Task: estimate the optB86b-vdW on r2SCAN geometries result for Zr migration by the vacancy mechanism in OsAl (Pm-3m) (on Al's site, paired with a vacancy of Al) (remark: the same calculation in r2SCAN missed its lab check; an upper bound).
Answer: activation energy of diffusion at a fixed vacancy concentration 3.61 eV

Q: What does r2SCAN+rVV10//rev-vdW-DF2 give for CH₃CH₂I* → CH₂CH₂I* + H* on Ru(0001) at a p-cymene precoverage of 0.6 nm⁻² (1.59 nm² cell, cymene: p-cymene) (remark: the same calculation in rev-vdW-DF2 missed its lab check on clean surfaces' barriers; any barrier to entering the layer is left out; the saddle is mainly another motion than the bond's breaking; a reactant or product has no intact minimum; further bonds break past the saddle)?
A: The energy of the transition state relative to the gas-phase reactant is -1.30 eV.

Task: estimate the r2SCAN with HSE06 band edges result for a Mo substitutional on Zr in zircon-type ZrSiO₄ (remark: such peaks were too low in GaN).
Answer: emission peak if radiative (electron capture at charge +1) 1.86 eV

Q: What does RPBE on r2SCAN geometries give for the recoil ejection of HfCl3 from the surface of initially bare amorphous HfO2, then modified (O replaced by 2 Cl: 7.5 per nm²) (kick along the outward normal to the group HfCl3 as a whole, which has 3 Hf-Cl bonds to the surface and whose Hf lies 1.39 Å below the highest atom, 1.19 nm² cell at 0 K) (remark: not checked against measurements; a learned potential made the glass)?
A: The frozen-atom removal energy (to take neutral HfCl3 far away with every atom frozen) is 5.25 eV.

Task: estimate the r2SCAN on r2SCAN+rVV10 geometries result for a C atom (bonded to 2 N, and to Si of the surface) of intact adsorbed 1,3-dimethylimidazol-2-ylidene on amorphous SiO₂ with a surface fluorine density of 4.1 nm⁻² (surface coverage 0.69 nm⁻²) (remark: one small patch, and a learned potential made the glass; the surface is metastable, as it has a lower form).
Answer: Bader charge of C (ground state) 0.61 e, Bader charge of C (with the core hole, counting its charge) -0.22 e and adsorbate's gain of Bader electrons with the core hole (which overstates the charge transfer) 0.18

Q: What does LAK on r2SCAN geometries give for a Ga atom (bonded to 4 O; 3.62 Å from the defect) at an O vacancy holding two H (charge 0; as two H on metals; the missing O was bonded to 1 In, 1 Ga and 1 Zn; nearest metals Zn at 1.8 Å, Ga at 2.1 Å, In at 2.6 Å, Ga at 3.1 Å and Ga at 3.2 Å) in non-crystalline In–Ga–Zn oxide with [In]:[Ga]:[Zn] = 1:2:1 (remark: such values missed their lab check; a learned potential made the glass)?
A: The quadrupole coupling C_Q of ⁷¹Ga is 15.3 MHz.

Q: What does PW6B95-D3(BJ)//ωB97X-D3(BJ) give for the homogeneous gas reaction in which RhCl₃ oxidatively adds CH₃CH₂I to afford Rh(C₂H₅)Cl₃I (remark: the same calculation in ωB97M-V missed its lab check on activation energies; a ground state's spin is unsure; backside and radical paths weren't searched)?
A: The activation enthalpy at 298 K (from separated reactants, triplet path) is 12.3 kJ/mol.

Q: What does transition-state theory with Eckart tunneling on ωB97M-V//ωB97X-D3(BJ) give for Hf(NH₂)I₃ + NH₃ → Hf(NH₂)₂I₂ + HI (gas-phase protonolysis) (remark: this method missed its lab check on rates)?
A: The log10 of the reaction probability per collision (100 °C, high-pressure limit) is -14.2, the log10 of the reaction probability per collision (200 °C, high-pressure limit) is -12.3, the log10 of the reaction probability per collision (300 °C, high-pressure limit) is -11.0 and the log10 of the reaction probability per collision (400 °C, high-pressure limit) is -10.0.

Q: What does HSE06 on r2SCAN geometries give for 4H-SiC (P63mc) with Cd on 2.78% of the Si sites (1.3×10²¹ cm⁻³) (periodic array of neutral dopants, site beside 4 C (hexagonal), at the undoped r2SCAN lattice, site symmetry 3m, no spin-orbit coupling) (remark: not checked against measurements; another form is close in energy, and other methods may prefer it; the valence band edge is ill-defined)?
A: The calculated mean energy of the lowest minority-spin impurity band in the gap (above the valence band edge) is 0.27 eV, the calculated bottom of the lowest minority-spin impurity band in the gap (above the valence band edge) is 0.14 eV, the calculated top of the lowest minority-spin impurity band in the gap (above the valence band edge) is 0.64 eV, the filling of the lowest minority-spin impurity band in the gap is 99 %, the share on Cd of the lowest minority-spin impurity band in the gap is 21 % and the share on Cd's neighbors of the lowest minority-spin impurity band in the gap is 40 %.

Q: What does r2SCAN on r2SCAN+rVV10 geometries give for a C atom (bonded to 3 C) of intact adsorbed Pt(MeCp)Me3 on bare (100)-oriented silicon surface with asymmetric dimers in a primitive (2×2) pattern (surface coverage 0.85 nm⁻²) (remark: partly dissociated, with a bond stretched by over 18%; at best metastable, as a reacted form is lower)?
A: The Bader charge of C (ground state) is 0.04 e.

Q: What does r2SCAN ΔSCF on HSE06 geometries give for an O atom (bonded to 3 Al at 1.74 to 1.84 Å; 2.9 Å from the defect's centre; 1.6 Å into the amorphous Al2O3 from the interface) at an O vacancy with added 2 F (charge 0; 0.7 Å into the amorphous In3GaZn2O8 from the interface) in a stack of bilayer of a-Al₂O₃ on top of a-In₃GaZn₂O₈ (remark: atoms' shifts narrowly missed their lab check; one small model of the interface)?
A: The core-level O 1s binding-energy shift (relative to the same atom without the defect) is -0.59 eV.

Task: estimate the transition-state theory on rev-vdW-DF2//r2SCAN+rVV10 result for the etch step *NiCl + *Cl → NiCl2(g) (the Ni is an adatom, and takes Cl from the terrace) on Ni(111) with 1.2 Cl per nm² on its terrace (0.83 nm² cell) (remark: not checked against measurements; a higher saddle may lie on the way; the products lie above the transition state).
Answer: log10 of the rate constant of crossing the barrier in s⁻¹ (25 °C) 10.3, log10 of the rate constant of crossing the barrier in s⁻¹ (250 °C) 11.4 and log10 of the rate constant of crossing the barrier in s⁻¹ (600 °C) 12.0

Q: What does HSE06 on r2SCAN geometries give for an O atom (bonded to 4 Zn; 2.82 Å from the defect) at an O vacancy holding one H (charge -1; as H on metal; the missing O was bonded to 1 In and 3 Zn; nearest metals Zn at 1.6 Å, Zn at 1.9 Å, In at 2.1 Å, Zn at 2.5 Å and Zn at 3.1 Å) in amorphous InZnO_x (In/Zn = 1/5) (remark: such values missed their lab check; a learned potential made the glass; it may ionize in a larger cell; metals trap two of the electrons, and in HSE06 such forms are almost never as stable as charge +1)?
A: The quadrupole coupling C_Q of ¹⁷O is 1.85 MHz.

Task: estimate the PBEsol at r2SCAN's lattice result for the complex formed by a B substitutional on Mg and a B substitutional on Mg in magnesium monoxide (charge -1, C2v symmetry, local vibrational mode: the 2nd highest of 5, shared by the defect's B and B) (remark: its lab check passed, but had no case like this).
Answer: harmonic wavenumber 982 cm-1

Task: estimate the optB86b-vdW on r2SCAN geometries result for a Ni substitutional on B in hafnium diboride (P6/mmm, No. 191) (remark: not checked against measurements; may not be converged with the cell's size).
Answer: solution energy (against bulk Ni and bulk B) 1.89 eV

Task: estimate the HSE result for a Mn substitutional on Ti in rhombohedral barium metatitanate (remark: not converged with the cell's size; less sure for a partly filled d or f shell; a charge may not be stable; the host's gap is unsure; this method missed its lab check).
Answer: transition level above valence band (+3/+2) 0.20 eV and transition level below conduction band (+3/+2) 3.96 eV

Q: What does RPBE give for Mg segregated to the coincidence interface between Cu(111) and C-terminated 3C-SiC(1̄1̄1̄) (Γ = 1/0.72 atoms/nm², 13:9 interface supercell, twisted by 13.9°, SiC lattice strained -1.4% and -1.4%) (remark: the same calculation in r2SCAN missed its lab check; an idealized interface, with no sites tried inside the SiC; includes a transfer of charge that parted faces wouldn't have)?
A: The Rice-Wang change in the work of separation per solute atom (negative if embrittling) (solute on the SiC fracture surface) is -0.77 eV.

Q: What does rev-vdW-DF2 give for the reaction N2H4* → 2 NH2* on Ir(111) precovered with 2.9 CH2CHCH2 per nm² (1.03 nm² cell) (remark: not checked against measurements)?
A: The reaction energy (each species adsorbed separately) is -1.22 eV.

Task: estimate the r2SCAN+rVV10 result for the reaction SiH4(g) + H* → SiH3* + H2(g) (exchange with a surface group; the molecule's H atom bonds to the surface group's H atom, and the rest of the molecule stays on the surface) at a surface N atom on H-covered InN(000-1) (H on three top atoms in four, 1.30 nm² cell).
Answer: H-H distance at the transition state (a bond that the reaction forms) 1.00 Å, Si-H distance at the transition state (a bond that the reaction breaks) 2.15 Å, N-H distance at the transition state (a bond that the reaction breaks) 1.33 Å and lower bound on the transition state's imaginary frequency 1076 cm-1

Task: estimate the r²SCAN result for a Ga atom (bonded to 4 O at 1.81 to 1.89 Å) in amorphous InGaO_x (In/Ga = 1/5) (quenched, defect-free, sample ID 6) (remark: such values missed their lab check; a learned potential made the glass).
Answer: quadrupole coupling C_Q of ⁷¹Ga -15.8 MHz and field-gradient asymmetry η 0.34

Task: estimate the optB86b-vdW on r2SCAN geometries result for La diffusing by the vacancy mechanism in niobium trialuminide (I4/mmm, No. 139) (Al-site substitutional–vacancy pair, vacancy also on the Al site) (remark: the same calculation in r2SCAN missed its lab check).
Answer: activation energy of diffusion at a fixed vacancy concentration 1.32 eV

Q: What does r2SCAN ΔSCF give for the complex formed by a Zr substitutional on Ga and a Be substitutional on Ga in β-gallium sesquioxide (C2/m, No. 12) (charge 0, on the Ga site with 4 O at 1.84 to 1.87 Å and the Ga site with 6 O at 1.94 to 2.08 Å, atom: Zr with 6 O at 1.97 to 2.30 Å, part of the defect) (remark: such values missed their lab check, which had only other elements)?
A: The core-level Zr 3d binding-energy shift (relative to Zr on Ga's site at charge +1) is -0.52 eV, the initial-state part of the Zr 3d shift (relative to Zr on Ga's site at charge +1) is -0.51 eV and the final-state (screening) part of the Zr 3d shift (relative to Zr on Ga's site at charge +1) is -0.01 eV.

Task: estimate the PBEsol on HSE06 geometries result for the complex formed by a Sr substitutional on Hf and a N substitutional on O in ordered Hf₀.₅Zr₀.₅O₂ (Pc, No. 7) (polar orthorhombic phase, Hf and Zr in alternate (001) planes, charge +2, spin 1/2, on the O site with 2 Hf and 1 Zr at a mean 2.11 Å, about C1 symmetry, nucleus: Sr with 7 O at 2.26 to 2.79 Å and 1 N at 2.53 Å, part of the defect, 2.53 Å from the atom with the most spin) (remark: the isotropic part lacks core polarization).
Answer: isotropic ⁸⁷Sr hyperfine coupling a 1.25 MHz and axial ⁸⁷Sr hyperfine coupling b (A∥ = a + 2b) -0.58 MHz

Task: estimate the r²SCAN result for an O atom (bonded to 2 In and 1 Ga at 1.84 to 2.18 Å) in amorphous In-Ga oxide (In:Ga = 1:2) (defect-free, quenched sample 5) (remark: such values missed their lab check; a learned potential made the glass).
Answer: quadrupole coupling C_Q of ¹⁷O 6.08 MHz and field-gradient asymmetry η 0.43